Computed values

[DFT-r2SCAN] Zn in Fm-3m, (110) surface: workfunction = 4.3 eV; vs lab value: Zn (P63/mmc): work function = 4.34 eV (approximate, surface-state dependent, photoelectric effect)
[DFT-r2SCAN] rocksalt mercury polonide, (100) facet: workfunction = 4.8 eV
[DFT-PBEsol] SnNbTi2 in Fm-3m, cubic, (210) facet: workfunction = 3.9 eV
[DFT-r2SCAN] Rh7Mg4As6 in Im-3m, cubic, (211) facet: workfunction = 4.2 eV
[r²SCAN+rVV10] In4Sb3Se in I-42m, tetragonal, (102) facet: workfunction = 4.0 eV
[DFT-r2SCAN] AgSrGe in P-6m2, hexagonal, (11-22) facet: workfunction = 2.8 eV
[r²SCAN+rVV10] Y3AuO in Cmcm, (041) surface: workfunction = 3.3 eV
[DFT-r2SCAN] ZnHf2C in P63/mmc, hexagonal, (10-10) facet: workfunction = 3.5 eV
[r²SCAN+rVV10] Pd7Mn3 in C2/m, monoclinic, (40-1) facet: workfunction = 4.5 eV
[DFT-r2SCAN] Th2Cu2Sn in Cmmm, (111) surface: workfunction = 3.6 eV
[DFT-r2SCAN] TaHfC in Pnma, orthorhombic, (001) facet: workfunction = 3.9 eV
[DFT-r2SCAN] Mo8W2Nb in C2/m, monoclinic, (20-1) facet: workfunction = 3.9 eV
[DFT-r2SCAN] Tb5As4S in I4/m, tetragonal, (310) facet: workfunction = 3.4 eV
[DFT-r2SCAN] Ag2RuSc8 in C2/m, monoclinic, (20-1) facet: workfunction = 3.4 eV
[DFT-r2SCAN] Ca2Au6Si3 in R-3c, (01-12) surface: workfunction = 4.7 eV
[r²SCAN+rVV10] Sn2InS4 in Cmmm, orthorhombic, (100) facet: workfunction = 4.8 eV
[r²SCAN+rVV10] Nb2LiB6 in P6/mmm, hexagonal, (10-10) facet: workfunction = 4.3 eV
[r²SCAN+rVV10] HgTh2 in I4/mcm, tetragonal, (112) facet: workfunction = 3.5 eV
[DFT-r2SCAN] Ga5Mn2Sc in I4/mmm, tetragonal, (101) facet: workfunction = 4.4 eV
[DFT-PBEsol] AuTl8 in I4/mmm, (110) surface: workfunction = 3.8 eV
[r²SCAN+rVV10] Heusler AlNi2Sc, (210) facet, spin-paired calculation: workfunction = 3.9 eV
[DFT-r2SCAN] chromium arsenide (CrAs) in P63/mmc, hexagonal, (11-24) facet: workfunction = 4.6 eV
[DFT-r2SCAN] dicobalt nitride (Co2N) in Pnnm, orthorhombic, (101) facet: workfunction = 4.1 eV
[DFT-r2SCAN] Sc5TeSe5 in C2/m, monoclinic, (010) facet: workfunction = 3.4 eV